According to transition-state theory on ωB97M-V//r2SCAN+rVV10, the reaction O-H* + Hf(MeCp)2Me2 → O-Hf(MeCp)2Me* + CH4 (Hf(MeCp)2Me2 = dimethylbis(methylcyclopentadienyl)hafnium) at a full inhibitor layer of acetic acid (bound by AcOH + OH* → C2H3O2* + H2O; 3.4 per nm²), less one molecule per cell, on a-SiO$_{2}$ (4.1 OH/nm²) (1.45 nm² supercell, gas pressure 10 Pa) (remark: not checked against measurements; one patch of a glass that a learned potential made; the separated products may be too high; the slab has a lower form; with estimated vibrations) has a Arrhenius activation energy of desorption of the gaseous product (250 °C) of 0.12 eV and a log10 of the rate constant of desorption of the gaseous product in s⁻¹ (250 °C) of 11.8. At the transition-state theory on optB88-vdW//r2SCAN+rVV10 level, the reaction [C5H7O2]* + Mo(MeCp)(CO)2(NO) → [C5H7O2]Mo(MeCp)(CO)(NO)* + CO (Mo(MeCp)(CO)2(NO) = dicarbonyl(methylcyclopentadienyl)(nitrosyl)molybdenum) at a full inhibitor layer of acetylacetone (enol) (bound by Hacac + NH2* → C5H7O2* + NH3; 3.4 per nm²), less one molecule per cell, on amorphous Si$_{3}$N$_{4}$ film surface with NH$_{2}$ and NH site densities of 4.3 and 4.3 nm⁻², respectively (1.16 nm² supercell, gas pressure 10 Pa) (remark: not checked against measurements; its edge-sharing tetrahedra may be unusually reactive; one patch of a glass that a learned potential made; the slab has a lower form; with estimated vibrations) shows a Arrhenius activation energy of desorption of the gaseous product (250 °C) of 0.24 eV and a log10 of the rate constant of desorption of the gaseous product in s⁻¹ (250 °C) of 11.5.